Within DD-PBE0 on HSE06 geometries, a complex of substitutional Zn and substitutional Zn in Si (charge -1, spin 1/2, about C2h symmetry, nucleus: Si with 4 Si at 2.33 to 2.36 Å, 2.33 Å from the atom with the most spin, mean of 4 alike) (remark: probably depends on the cell's size; the isotropic part lacks core polarization) is found to have a ²⁹Si isotropic hyperfine coupling constant of 2.51 MHz and a silicon-29 dipolar hyperfine coupling constant (A∥ − A_iso)/2 of -0.80 MHz.